Simulation summary

triclinic AgSnF₆ (P-1, #2), start: r²SCAN by G₀W₀@r²SCAN -> r2SCAN+G0W0 band gap 3.78 eV, minimum direct quasiparticle gap within a single spin channel (G_0W_0, r²SCAN starting point) 3.88 eV, CBM spin splitting (G0W0, r²SCAN starting point) 0.00 eV, valence band edge spin splitting (G0W0 on r2SCAN) 0.00 eV
rhombohedral IrB₆O₁₂ (R-3, #148), start: r²SCAN by G₀W₀@r²SCAN -> r2SCAN+G0W0 band gap 2.64 eV, minimum direct quasiparticle gap within a single spin channel (G_0W_0, r²SCAN starting point) 2.64 eV, CBM spin splitting (G0W0, r²SCAN starting point) 0.00 eV, valence band edge spin splitting (G0W0 on r2SCAN) 0.00 eV
tetragonal HfTaMoO₆ (P4₂nm, #102), start: r²SCAN by G₀W₀@r²SCAN -> r2SCAN+G0W0 band gap 2.73 eV, minimum direct quasiparticle gap within a single spin channel (G_0W_0, r²SCAN starting point) 2.80 eV, CBM spin splitting (G0W0, r²SCAN starting point) 0.00 eV, valence band edge spin splitting (G0W0 on r2SCAN) 0.00 eV
rhombohedral CuAlF₆ (R-3, #148), start: r²SCAN by G₀W₀@r²SCAN -> r2SCAN+G0W0 band gap 4.37 eV, minimum direct quasiparticle gap within a single spin channel (G_0W_0, r²SCAN starting point) 4.43 eV, CBM spin splitting (G0W0, r²SCAN starting point) 5.99 eV, valence band edge spin splitting (G0W0 on r2SCAN) 0.06 eV
Al2VO4 (P4122), start: r²SCAN by G₀W₀@r²SCAN -> r2SCAN+G0W0 band gap 3.13 eV, minimum direct quasiparticle gap within a single spin channel (G_0W_0, r²SCAN starting point) 3.13 eV, CBM spin splitting (G0W0, r²SCAN starting point) 0.00 eV, valence band edge spin splitting (G0W0 on r2SCAN) 0.00 eV
triclinic Mn₂ScSbO₆ (P1, #1), start: r²SCAN by G₀W₀@r²SCAN -> r2SCAN+G0W0 band gap 3.44 eV, minimum direct quasiparticle gap within a single spin channel (G_0W_0, r²SCAN starting point) 3.46 eV, CBM spin splitting (G0W0, r²SCAN starting point) 0.00 eV, valence band edge spin splitting (G0W0 on r2SCAN) 0.00 eV
cubic Ni₇MnO₈ (Fm-3m, #225), start: r²SCAN by G₀W₀@r²SCAN -> r2SCAN+G0W0 band gap 2.48 eV, CBM spin splitting (G0W0, r²SCAN starting point) 0.00 eV, valence band edge spin splitting (G0W0 on r2SCAN) 0.74 eV
Na2NiSnO4 (P2/c), start: r²SCAN by G₀W₀@r²SCAN -> r2SCAN+G0W0 band gap 3.50 eV, minimum direct quasiparticle gap within a single spin channel (G_0W_0, r²SCAN starting point) 3.50 eV, CBM spin splitting (G0W0, r²SCAN starting point) 0.00 eV, valence band edge spin splitting (G0W0 on r2SCAN) 0.00 eV
orthorhombic CuF₂ (cupric fluoride) (Pnnm, #58), start: r²SCAN by G₀W₀@r²SCAN -> r2SCAN+G0W0 band gap 2.76 eV, minimum direct quasiparticle gap within a single spin channel (G_0W_0, r²SCAN starting point) 3.00 eV, CBM spin splitting (G0W0, r²SCAN starting point) 2.33 eV, valence band edge spin splitting (G0W0 on r2SCAN) 0.89 eV